1. clean (110) surface of RuAl, surface Ru atom (bonded to 6 Al and 4 Ru, and to Ti of the adsorbate; 0.2 Å below the adsorbate-free surface's top heavy atom) beside intact adsorbed TiCl4, adsorption density 1.00 nm⁻²: RPBE ΔSCF on r²SCAN+rVV10 geometries (remark: its lab check passed, but had no case like this; partly dissociated, with a bond stretched by over 18%; at best metastable, as a reacted form is lower) Ru 3d5/2 chemical shift referenced to the substrate's own Ru 3d5/2 line 0.44 eV